DFT results

formula & case & functional & remark & result \\
\hline
HF-mediated Si–O bond cleavage of SiH$_3$-OH in water & microsolvated by 3 extra waters, 1 mol/L etchant, associative route & ωB97M-V/SMD//B3LYP-D4 & this method missed its lab check; the change with temperature is unreliable & effective activation Gibbs energy at 80 °C (maximum rise above the lowest preceding minimum, reactants included) 63.6 kJ/mol; log₁₀(k$_{TST}$/s⁻¹) per bond (80 °C, [etchant] = 1 M) 3.5 \\
aqueous cleavage of the Si-O bond of SiF3-OSO2OH (a cluster model of SiO2 in sulfuric acid) by water (helped by H3PO4) & microsolvated by 3 extra waters, 1 mol/L etchant, associative route & ωB97M-V/SMD//B3LYP-D4 & this method missed its lab check; the change with temperature is unreliable; a lower path may exist & free energy of activation ΔG$_{act}$ (80 °C, max. rise from reactants or any prior minimum, even off-path) 29.1 kJ/mol; log₁₀(k$_{TST}$/s⁻¹) per bond (80 °C, [etchant] = 1 M) 8.6; free energy of activation ΔG$_{act}$ (160 °C, max. rise from reactants or any prior minimum, even off-path) 28.1 kJ/mol; log₁₀(k$_{TST}$/s⁻¹) per bond (160 °C, [etchant] = 1 M) 9.6 \\
aqueous cleavage of the In-N bond of [In(OH)3-NH2]⁻ (a cluster model of InN in an alkali) by water & hydrolyzed in pure water, 3 more waters included explicitly & ωB97M-V/SMD//B3LYP-D4 & this method missed its lab check; the change with temperature is unreliable; the metal has fewer neighbors than in many solids, so may react far more easily than its film; the metal may hold too few waters; ωB97M-V's barriers on metals are below measured ones & effective activation Gibbs energy at 80 °C (maximum rise above the lowest preceding minimum, reactants included) 28.4 kJ/mol; log10 of the per-bond transition state theory rate in s⁻¹ at 80 °C in pure H2O 8.7; effective activation Gibbs energy at 160 °C (maximum rise above the lowest preceding minimum, reactants included) 28.2 kJ/mol; log10 of the per-bond transition state theory rate in s⁻¹ at 160 °C in pure H2O 9.6 \\
wet-etch reaction in which liquid water breaks the Si-Si bond of silicon modeled as a Si(OH)$_3$-SiH$_3$ cluster & associative reaction in pure water with 4 more waters included explicitly & ωB97M-V/SMD//B3LYP-D4 & this method missed its lab check; the change with temperature is unreliable & effective activation Gibbs energy at 80 °C (maximum rise above the lowest preceding minimum, reactants included) 103.1 kJ/mol; log10 of the per-bond transition state theory rate in s⁻¹ at 80 °C in pure H2O -2.4; effective activation Gibbs energy at 160 °C (maximum rise above the lowest preceding minimum, reactants included) 118.2 kJ/mol; log10 of the per-bond transition state theory rate in s⁻¹ at 160 °C in pure H2O -1.3 \\
the aqueous cleavage of the Ti-O bond of TiF3-OTi(OH)3 (a cluster model of TiO2) by HF & 3 further explicit waters, etchant at 1 mol/L, a path on which the metal first binds the new group & ωB97M-V/SMD//B3LYP-D4 & this method missed its lab check; the change with temperature is unreliable; rough, as its top isn't a saddle; the metal has fewer neighbors than in many solids, so may react far more easily than its film; the metal may hold too few waters; ωB97M-V's barriers on metals are below measured ones; forms with a further bridge, which can be much lower, were left out & effective activation Gibbs energy at 80 °C (maximum rise above the lowest preceding minimum, reactants included) 48.0 kJ/mol; log₁₀(k$_{TST}$/s⁻¹) per bond (80 °C, [etchant] = 1 M) 5.8 \\
cleavage of the In–N bond by HCl in water for the InCl$_2$(H$_2$O)-NH$_2$ cluster model of InN & route starting with metal binding of the new group, in 1 M pre-associated etchant with 3 extra explicit solvent waters & ωB97M-V/SMD//B3LYP-D4 & this method missed its lab check; the change with temperature is unreliable; the metal has fewer neighbors than in many solids, so may react far more easily than its film; the metal may hold too few waters; ωB97M-V's barriers on metals are below measured ones & effective activation Gibbs energy at 80 °C (maximum rise above the lowest preceding minimum, reactants included) 49.8 kJ/mol; log10 of the Eyring rate constant per bond (s⁻¹) at 80 °C and 1 M preassociated etchant 5.5 \\
breaking of the Si–C bond in Si(CH$_2$SiH$_3$)$_2$(OH)-CH$_2$SiH$_3$ (model cluster for SiC or SiCO) by aqueous HF & dissociative mechanism, 3 additional explicit waters, etchant concentration 1 mol/L & ωB97M-V/SMD//B3LYP-D4 & this method missed its lab check; the change with temperature is unreliable & effective activation Gibbs energy at 80 °C (maximum rise above the lowest preceding minimum, reactants included) 159.4 kJ/mol; log₁₀(k$_{TST}$/s⁻¹) per bond (80 °C, [etchant] = 1 M) -10.7 \\
cleavage of the Ge–O bond by H$_3$PO$_4$ in water for the GeH$_2$(SiH$_3$)-OH cluster model of SiGe & microsolvated by 3 extra waters, 1 mol/L etchant, associative route & ωB97M-V/SMD//B3LYP-D4 & this method missed its lab check; the change with temperature is unreliable & effective activation Gibbs energy at 80 °C (maximum rise above the lowest preceding minimum, reactants included) 56.7 kJ/mol; log₁₀(k$_{TST}$/s⁻¹) per bond (80 °C, [etchant] = 1 M) 4.5; effective activation Gibbs energy at 160 °C (maximum rise above the lowest preceding minimum, reactants included) 71.7 kJ/mol; log₁₀(k$_{TST}$/s⁻¹) per bond (160 °C, [etchant] = 1 M) 4.3 \\
Si-N bond-breaking reaction in wet etching of silicon nitride by aqueous F⁻ (cluster model Si(OH)$_3$-NHSiF$_3$) & microsolvated by 3 extra waters, 1 mol/L etchant, associative route & ωB97M-V/SMD//B3LYP-D4 & this method missed its lab check; the change with temperature is unreliable; ωB97M-V's Si-N barriers are far below those from measured etch rates & effective activation Gibbs energy at 80 °C (maximum rise above the lowest preceding minimum, reactants included) 80.3 kJ/mol; log₁₀(k$_{TST}$/s⁻¹) per bond (80 °C, [etchant] = 1 M) 1.0 \\
cleavage of the Sn–O bond by H$_2$SO$_4$ in water for the Sn(OH)$_3$-OSn(OH)$_3$ cluster model of SnO$_2$ & route starting with metal binding of the new group, in 1 M pre-associated etchant with 3 extra explicit solvent waters & ωB97M-V/SMD//B3LYP-D4 & this method missed its lab check; the change with temperature is unreliable; the metal has fewer neighbors than in many solids, so may react far more easily than its film; the metal may hold too few waters; ωB97M-V's barriers on metals are below measured ones; forms with a further bridge, which can be much lower, were left out & effective activation Gibbs energy at 80 °C (maximum rise above the lowest preceding minimum, reactants included) 53.7 kJ/mol; log10 of the Eyring rate constant per bond (s⁻¹) at 80 °C and 1 M preassociated etchant 4.9; effective activation Gibbs energy at 160 °C (maximum rise above the lowest preceding minimum, reactants included) 53.6 kJ/mol; log10 of the Eyring rate constant per bond (s⁻¹) at 160 °C and 1 M preassociated etchant 6.5 \\
aqueous-phase scission of the silicon–oxygen bond in Si(OSiH$_3$)$_2$F-OSiH$_3$ (a molecular model for SiO$_2$) by the NH$_2$O⁻ ion & microsolvated by 3 extra waters, 1 mol/L etchant, associative route & ωB97M-V/SMD//B3LYP-D4 & this method missed its lab check; the change with temperature is unreliable & effective activation Gibbs energy at 80 °C (maximum rise above the lowest preceding minimum, reactants included) 61.5 kJ/mol; log₁₀(k$_{TST}$/s⁻¹) per bond (80 °C, [etchant] = 1 M) 3.8 \\
the aqueous cleavage of the Ge-H bond of GeH(GeH3)F-H (a cluster model of germanium) by OH⁻ & 3 further explicit waters, etchant at 1 mol/L, associative path & ωB97M-V/SMD//B3LYP-D4 & this method missed its lab check; the change with temperature is unreliable; rough, as its top isn't a saddle; ωB97M-V's barriers for Ge and SiGe are far above those from measured etch rates & effective activation Gibbs energy at 80 °C (maximum rise above the lowest preceding minimum, reactants included) 105.2 kJ/mol; log₁₀(k$_{TST}$/s⁻¹) per bond (80 °C, [etchant] = 1 M) -2.7 \\
the aqueous cleavage of the Ge-Si bond of GeH2(SiH3)-SiH3 (a cluster model of SiGe) by HF with H3O⁺ & 3 further explicit waters, etchant at 1 mol/L, its parts already together, direct path with no adduct & ωB97M-V/SMD//B3LYP-D4 & this method missed its lab check; the change with temperature is unreliable; ωB97M-V's barriers for Ge and SiGe are far above those from measured etch rates & effective activation Gibbs energy at 80 °C (maximum rise above the lowest preceding minimum, reactants included) 249.0 kJ/mol; log10 of the Eyring rate constant per bond (s⁻¹) at 80 °C and 1 M preassociated etchant -24.0 \\
the aqueous cleavage of the Hf-O bond of HfF3-OSi(OH)3 (a cluster model of a silicate of Hf) by water & 3 further explicit waters, in pure water, hydrolysis & ωB97M-V/SMD//B3LYP-D4 & this method missed its lab check; the change with temperature is unreliable; rough, as its top isn't a saddle; the metal has fewer neighbors than in many solids, so may react far more easily than its film; the metal may hold too few waters; ωB97M-V's barriers on metals are below measured ones; forms with a further bridge, which can be much lower, were left out & effective activation Gibbs energy at 80 °C (maximum rise above the lowest preceding minimum, reactants included) 69.3 kJ/mol; log10 of the per-bond transition state theory rate in s⁻¹ at 80 °C in pure H2O 2.6; effective activation Gibbs energy at 160 °C (maximum rise above the lowest preceding minimum, reactants included) 69.6 kJ/mol; log10 of the per-bond transition state theory rate in s⁻¹ at 160 °C in pure H2O 4.6 \\
reaction of H$_3$O⁺(aq) with the B$_2$O$_3$ model cluster B(OH)$_2$-OB(OH)$_2$ that hydrolyzes the B–O bond & microsolvated by 3 extra waters, 1 mol/L etchant, associative route & ωB97M-V/SMD//B3LYP-D4 & this method missed its lab check; the change with temperature is unreliable; probably too high, as the hydronium must stay beside the bond & effective activation Gibbs energy at 80 °C (maximum rise above the lowest preceding minimum, reactants included) 73.6 kJ/mol; log₁₀(k$_{TST}$/s⁻¹) per bond (80 °C, [etchant] = 1 M) 2.0; effective activation Gibbs energy at 160 °C (maximum rise above the lowest preceding minimum, reactants included) 89.9 kJ/mol; log₁₀(k$_{TST}$/s⁻¹) per bond (160 °C, [etchant] = 1 M) 2.1 \\
the aqueous cleavage of the Si-O bond of Si(OH)2-O in the ring Si(OH)2O(Si(OH)2O) (a cluster model of strained SiO2) by OH⁻ & 3 further explicit waters, etchant at 1 mol/L, associative path & ωB97M-V/SMD//B3LYP-D4 & this method missed its lab check; the change with temperature is unreliable & effective activation Gibbs energy at 80 °C (maximum rise above the lowest preceding minimum, reactants included) 45.2 kJ/mol; log₁₀(k$_{TST}$/s⁻¹) per bond (80 °C, [etchant] = 1 M) 6.2 \\